{"formula": "RuGa2Al6", "sg": "P-62m, hexagonal", "xc": "MACE-MPA-0 (machine-learned potential)", "E_form [eV/atom]": -0.22}
{"formula": "Cd2GeO4", "sg": "I4/mmm, tetragonal", "xc": "r²SCAN", "E_form [eV/atom]": -1.37}
{"formula": "NbCoSn", "sg": "P-62m, hexagonal", "xc": "r²SCAN", "E_form [eV/atom]": -0.02}
{"formula": "La2CdO4", "sg": "Cmce, orthorhombic", "xc": "WC", "remark": "doubtful: it includes the strain energy of another functional's geometry", "E_form [eV/atom]": -2.67}